First-principles data

| Compound | Symmetry | Functional | Remark | Energy of mixing from Pd and Rh in the Fm-3m structure [meV/atom] |
|---|---|---|---|---|
| Pd3Rh | Pm-3m | LDA | doubtful: it includes the strain energy of another functional's geometry | 74.67 |